Computed values

We ran PBEsol on NaAgLi2H8N4 in C2 and found that its avg. distance from Na to its 15 NNs is 2.699 Å and its avg. distance from Ag to its 15 NNs is 2.662 Å.